According to LAK on r2SCAN geometries, an O atom (of a hydroxyl; neighbours Ga at 1.92 Å (which has 5 O), Zn at 2.00 Å (4 O), In at 2.35 Å (6 O); H at 1.008 Å; 1.01 Å from the defect) at interstitial H (charge +1; as a hydroxyl; nearest metals Zn at 2.4 Å, Ga at 2.4 Å, Zn at 2.6 Å, In at 2.7 Å and Ga at 2.8 Å) in amorphous In-Ga-Zn-O (In:Ga:Zn = 1:1:4) (remark: such values missed their lab check; a learned potential made the glass; includes a lasting rearrangement of the glass; the sign means little, as η is near 1) has a quadrupole coupling C_Q of ¹⁷O of -4.31 MHz and a field-gradient asymmetry η of 0.84.

At the r2SCAN+rVV10 level, the band of the skeletal bend at N bonded to two C and Hf (mixed with the symmetric N-C stretch of CH2 bonded to C and N; rock of CH3 bonded to C; the highest in wavenumber of 3 such; one mode per cell) at the reacting site after the step Si-H* + Hf(NEt2)4 → Si-Hf(NEt2)3* + HNEt2 on dimerized Si(100) slab (2×1 reconstruction, one terminal H per dimer atom) (in-plane cell area of 1.2 nm²) (remark: the product may have lower forms) shows a harmonic wavenumber of 569 cm-1 and a harmonic wavenumber with D in place of H of 500 cm-1.

According to r2SCAN with half a core hole, the O atom (of those within 4 Å) whose 1s level changes most at an O vacancy (charge 0) in In-Ga-O in the amorphous phase (In:Ga at. ratio 1:1) (remark: such values missed their lab check; a learned potential made the glass; some sites may ionize in a larger cell; some sites aren't minima in HSE06; some sites include a lasting rearrangement of the glass) has a centroid of the O K-edge absorption (over 528 to 548 eV, with 1 eV broadening, calibrated to ZnO's measured peak, highest of 32 sites) of 539.52 eV, a scatter (1σ) of the centroid of the O K-edge absorption (over 32 sites) of 0.38 eV, a centroid of the O K-edge absorption (over 528 to 548 eV, with 1 eV broadening, calibrated to ZnO's measured peak, mean over the 5 sites where it's bonded to 3 Ga) of 538.95 eV, a centroid of the O K-edge absorption (over 528 to 548 eV, with 1 eV broadening, calibrated to ZnO's measured peak, mean over the 11 sites where it's bonded to 2 In and 1 Ga) of 538.57 eV, a centroid of the O K-edge absorption (over 528 to 548 eV, with 1 eV broadening, calibrated to ZnO's measured peak, mean over the 3 sites where it's bonded to 2 In and 2 Ga) of 538.55 eV and a centroid of the O K-edge absorption (over 528 to 548 eV, with 1 eV broadening, calibrated to ZnO's measured peak, mean over the 3 sites where it's bonded to 3 In) of 538.57 eV.

According to LAK on r2SCAN geometries, a Zn atom (bonded to 4 O; 3.22 Å from the defect) (the higher in coupling of 2 such) at an O vacancy (charge 0; the missing O was bonded to 2 In and 2 Zn; nearest metals In at 1.7 Å, Zn at 2.1 Å, Zn at 2.4 Å, In at 2.6 Å and Zn at 3.2 Å) in amorphous In-Zn oxide (In:Zn = 1:2) (remark: such values missed their lab check; a learned potential made the glass; it may ionize in a larger cell) has a quadrupole coupling C_Q of ⁶⁷Zn of 27.7 MHz.

According to r2SCAN ΔSCF on r2SCAN+rVV10 geometries, a Ta atom (bonded to 5 Cl, and to O of the surface) of intact adsorbed TaCl5 on clean monoclinic HfO₂(001) surface (coverage 0.95 × 10¹⁴ cm⁻²) (remark: its lab check passed, but had no case like this; the surface is metastable, as it has a lower form; its calibration, in a metal, may not carry over; at best metastable, as a reacted form is lower; less sure for a transition metal in a compound) has a core-level Ta 4f7/2 binding energy (from the vacuum level of the adsorbate-free surface, calibrated to one measured line) of 32.51 eV.

According to r2SCAN+rVV10, the clean GaN(101̄0) surface after uptake of 4.1 Cl atoms/nm² (surface area of 0.99 nm² per cell) has a mean Bader charge before the modification (surface Ga bonded to 1 Cl of the added atoms) of 1.55 e, a mean Bader charge after the modification (surface Ga bonded to 1 Cl of the added atoms) of 1.68 e, a mean length of the intact back bonds to N before the modification (surface Ga bonded to 1 Cl of the added atoms) of 1.867 Å and a mean length of the intact back bonds to N after the modification (surface Ga bonded to 1 Cl of the added atoms) of 1.964 Å.

At the DD-PBE0 on HSE06 geometries level, Co_Ti in rutile titanium(IV) oxide (P4₂/mnm) (q = +1, S = 1, approximate C1 symmetry) (remark: this charge is never the stable one) shows a net spin on all the Co atoms of 0.55 electrons, a net spin on all the O atoms of 1.52 electrons and a net spin on all the Ti atoms of -0.07 electrons.

At the r2SCAN + T-matrix and Boltzmann transport level, Gd_Ga in beta-gallium sesquioxide (C2/m) (oct. Ga site, uncharged, defect conc. 1E20/cm³, temp. 300 K, relaxation-time approx.) (remark: this method missed its lab check) shows a phonon frequency (below which 50% of the heat is carried) of 2.2 THz and a phonon mean free path (below which 50% of the heat is carried) of 42 nm.

At the PBEsol ΔSCF on r2SCAN geometries level, a nearest-neighbor Hf_Al–Ca_Al pair in alpha-aluminum(III) oxide (charge 0, atom: Hf with 6 O at 2.01 to 2.06 Å, part of the defect) (remark: such values missed their lab check, which had only other elements; the frozen core may make Hf's shifts 10 to 20% too large) shows a core-level Hf 4f binding-energy shift (relative to Hf on Al's site at charge +1) of -0.68 eV.

According to PBEsol ΔSCF on r2SCAN+rVV10 geometries, an N atom (bonded to C and W, and to Mo of the surface; one of 2 alike) of intact adsorbed W(NtBu)2(NMe2)2 on adsorbate-free Mo(110) (coverage 0.65 × 10¹⁴ cm⁻²) (remark: not checked against measurements; partly dissociated, with a bond stretched by over 18%; at best metastable, as a reacted form is lower) has a core-level N 1s binding-energy shift (relative to N bonded to C and W in gaseous W(NtBu)2(NMe2)2, after adding the adsorbate-free surface's work function) of -0.36 eV.

According to PW6B95-D3(BJ)//ωB97X-D3(BJ), the reaction of TaBr₅ with Si₂Cl₆ to form Ta(SiCl₃)Br₄ and SiBrCl₃ in the gas phase (remark: not checked against measurements) has an activation enthalpy at 298 K (from separated reactants, singlet path) of 151.9 kJ/mol.

According to LAK on r2SCAN geometries, an O atom (bonded to 1 Ga and 2 Zn at 1.80 to 1.96 Å) in Ga-Zn-O in the amorphous phase (Ga:Zn at. ratio 1:2) (undefected host, quenched structure no. 3) (remark: such values missed their lab check; a learned potential made the glass) has a quadrupole coupling C_Q of ¹⁷O of 4.35 MHz.

At the HSE06-D3(BJ)//r2SCAN+rVV10 level, the reaction YCl* + F* + SiCl4(g) → YCl2* + SiFCl3(g) at the added Y atom (originally bonded to 6 F) on (010) surface of YF₃ with one extra YF₃ unit (surface area of 1.66 nm² per cell) (remark: not checked against measurements) shows a reaction energy of the ligand's uptake of -0.23 eV.

At the HSE06 level, an O vacancy near the interface of HfO2/SiO2 on Si(110) (0.1 Å into the amorphous HfO2 from interface 2, the first interface of SiO2 with HfO2, at a site bonded to 2 Hf + 1 Si) (remark: one site in one model; this method missed its lab check) shows an isotropic Si-29 hyperfine coupling of the atom with the most spin (charge state +1) of -888.6 MHz.

According to r2SCAN with semicore states, an O atom (bonded to 1 Ga and 3 Zn at 1.85 to 2.16 Å) in amorphous In-Ga-Zn-O (In:Ga:Zn = 1:3:6) (undefected host, quenched structure no. 5) (remark: such values missed their lab check; a learned potential made the glass) has a quadrupole coupling C_Q of ¹⁷O of 3.10 MHz.

At the HISS level, a nearest-neighbor V_C–Si_C pair in 4H-carborundum (hk configuration on the C sublattice, M = 1 μB (q = +1) and 0 μB (q = 0), metastable geometry in the +1 charge state) (remark: from an extrapolated curve; such barriers missed their lab check, and real ones can be far lower) shows a classical capture barrier from the configuration-coordinate curves (hole capture at charge 0) of 0.41 eV.

According to transition-state theory with Eckart tunneling on ωB97M-V//ωB97X-D3(BJ), the gas-phase protolysis Ga(C2H5)3 + CH3C(O)OH → Ga(CH3C(O)O)(C2H5)2 + C2H6 (remark: this method missed its lab check on rates; overstated, as the saddle lies below the reactants) has a log10 of the reaction probability per collision (100 °C, high-pressure limit) of -1.6, a log10 of the reaction probability per collision (200 °C, high-pressure limit) of -2.5, a log10 of the reaction probability per collision (300 °C, high-pressure limit) of -3.2 and a log10 of the reaction probability per collision (400 °C, high-pressure limit) of -3.6.

According to r2SCAN ΔSCF, an In atom (neighbours O at 2.05, 2.11, 2.13, 2.13 and 2.64 Å; nearest metal In at 3.21 Å; 2.4 Å from the defect) at an O vacancy (charge +2; the missing O was bonded to 2 In, 1 Ga and 1 Zn; nearest metals In at 2.4 Å, In at 2.5 Å, Ga at 2.6 Å, Zn at 2.9 Å and Zn at 3.0 Å) in amorphous In-Ga-Zn-O (In:Ga:Zn = 3:2:1) (remark: not checked against measurements; a learned potential made the glass; without the cell's charged background, about 0.2 eV higher per unit of positive charge) has a core-level In 3d binding-energy shift (relative to its element's mean in the defect-free film) of 0.44 eV.

At the G0W0@ωB97X-D3(BJ)//ωB97X-D3(BJ) level, gaseous GeCl3(OiPr) (name: trichloro(isopropoxy)germane) shows a binding energy of occupied level 7 (counted from the highest, with levels of like energy grouped) of 13.5 eV, a binding energy of occupied level 8 (counted from the highest, with levels of like energy grouped) of 14.1 eV, a binding energy of occupied level 9 (counted from the highest, with levels of like energy grouped) of 14.2 eV, a binding energy of occupied level 10 (counted from the highest, with levels of like energy grouped) of 14.5 eV, a binding energy of occupied level 11 (counted from the highest, with levels of like energy grouped) of 15.5 eV and a binding energy of occupied level 12 (counted from the highest, with levels of like energy grouped) of 15.9 eV.

At the HSE06 on r2SCAN geometries level, W_Ge-doped rutile-type GeO₂ (P42/mnm) at 4.17% Ge-site occupancy (1.5×10^21 cm^-3) (periodic charge-neutral dopants, lattice of the undoped crystal from r2SCAN, site point group mmm, no spin-orbit coupling) (remark: not checked against measurements; another form is close in energy, and other methods may prefer it) shows a mean energy of the majority-spin W d level in the conduction band (above the valence band edge) of 5.04 eV, a bottom of the majority-spin W d level in the conduction band (above the valence band edge) of 5.01 eV, a top of the majority-spin W d level in the conduction band (above the valence band edge) of 5.09 eV, a filling of the majority-spin W d level in the conduction band of 0.0 % and a share on W of the majority-spin W d level in the conduction band of 68 %.

According to r2SCAN+rVV10 on r2SCAN geometries, cleavage along the (111) plane of cubic boron nitride (F4̄3m) (cleaved between atomic layers 1.56 Å apart, one surface B-terminated and the other N-terminated) (remark: not checked against measurements; may depend on the slab's thickness; the slab has begun to turn into another phase) has a relaxed work of separation (both faces together, in the 1×1 cell) of 12.18 J/m².

At the r2SCAN+rVV10//rev-vdW-DF2 level, Zn(C₂H₅)₂* → Zn(C₂H₅)* + C₂H₅* on Ir(111) with 4.8 C₂H₅/nm² preadsorbed (in-plane cell area 1.03 nm²) (remark: the same calculation in rev-vdW-DF2 missed its lab check on clean surfaces' barriers; it may split as it lands) shows an activation barrier from the adsorbed reactant of 0.02 eV.

At the r²SCAN level, Be on In's site next to P on In's site in zinc-blende InP (F-43m) (charge 0, Cs symmetry, local vibrational mode: the 4th highest of 13 found about its light atoms) (remark: further local modes may be missing) shows a harmonic wavenumber of 366 cm-1.

According to ωB97X-D3(BJ), the transition state for the insertion reaction AlF₃ + GeH₂ → Al(GeH₂F)F₂ in the gas phase (singlet channel, step 2 out of 2) has a magnitude of the imaginary frequency of 151 cm-1 and a total Hirshfeld charge on the first reactant's atoms of -0.20 e.